Computed values

| Formula | Space group | Case | Functional | Remark | Result |
|---|---|---|---|---|---|
| Cd1 Mg1 S2 | Pmc21, #26 | neutral antisite Cd on the Mg sublattice, 32-atom cell | HISS | - | theoretical widest gap in the density of states around E_F 3.634 eV; theoretical energy gap between occupied and unoccupied states 3.634 eV |
| Ag1 La1 S1 Se2 Sr1 | Cmcm, #63 | - | B3PW91 | - | theoretical widest gap in the density of states around E_F 2.792 eV; theoretical energy gap between occupied and unoccupied states 2.792 eV |
| Ge5Si7 | Pm | Sb substituting for Ge (site 1 of 5), 1 in 10 | LDA | - | theoretical widest gap in the density of states around E_F 0.361 eV; theoretical energy gap between occupied and unoccupied states 0.000 eV |
| Bi2 Cl2 S1 Te1 | P3m1, #156 | - | B3LYP | - | theoretical widest gap in the density of states around E_F 1.944 eV; theoretical energy gap between occupied and unoccupied states 1.944 eV |
| tetragonal scheelite BiVO4 | I41/a | Co substituting for Bi, 1 in 4 | RS-DDH | - | theoretical widest gap in the density of states around E_F 1.890 eV; theoretical energy gap between occupied and unoccupied states 1.890 eV; total magnetic moment per cell 4 μB; max. atomic spin moment m_s 3.027 μB |
| Ba2 In1 O6 Ru1 | Fm-3m, #225 | Sn at the In position, 1 in 4 | r2SCAN+rVV10 | not the ground state | theoretical widest gap in the density of states around E_F 0.651 eV; theoretical energy gap between occupied and unoccupied states 0.000 eV |
| Mg4 Pb4 S7 Se1 | C2/m, #12 | Be at the Mg position (next to 5 S and 1 Se), 1 in 8 | GGA-PBEsol | - | theoretical widest gap in the density of states around E_F 0.505 eV; theoretical energy gap between occupied and unoccupied states 0.505 eV |
| Ge2 Si1 Sn1 | Cm, #8 | - | r2SCAN0 | - | theoretical widest gap in the density of states around E_F 1.371 eV; theoretical energy gap between occupied and unoccupied states 1.371 eV |